Calculated properties

| Formula | Space group | Case | Functional | Remark | EA [eV] | experimental value |
|---|---|---|---|---|---|---|
| kyanite (Al2SiO5) | P-1 | (100) surface, ending in O (out of AlO) over Al (out of AlO) and O, from the bulk band edges | DFT-r2SCAN | - | 1.8 | - |
| Sc2S3 | Fddd | (001) surface, ending in ScS2 over Sc2S2, from the bulk band edges | DFT-HSE06 | - | 3.9 | - |
| Sr2TmSbO6 | P21/c | (10-1) surface, ending in O over O and O, from the bulk band edges | DFT-HSE06 | 4f levels left out | 1.5 | - |
| Co<sub>3</sub>CuO<sub>16</sub>P<sub>4</sub> | Pm | (010) face, O termination above O and CuCoP<sub>2</sub>O<sub>4</sub>, from the bulk band edges | DFT-HSE06 | - | 7.8 | - |
| MgZnSeS | R3m | (10-14) surface, ending in Zn over SeS, from the bulk band edges | DFT-r2SCAN | - | 3.5 | - |
| chalcopyrite CuGaSe2 | I-42d | (101) surface, ending in Cu over Se and Cu, from the bulk band edges | DFT-r2SCAN | - | 4.4 | CuGaSe2 (I-42d): electron affinity 4 eV |
| C2H7FeO8P | P21/c | (010) surface, ending in H over O, from the bulk band edges | DFT-HSE06 | - | 1.2 | - |
| BaAl2Se4 | P4/nbm | (110) surface, ending in half a plane of Ba over Se, from the bulk band edges | r²SCAN+rVV10 | - | 0.9 | - |